First-principles data

DFT-LDA predicts that AsPSe3 [C2/m, No. 12] (remark: doubtful: it includes the strain energy of another functional's geometry) has a formation energy referenced to the C2/m phases of P2Se3 and As2Se3 of -0.417 meV per atom.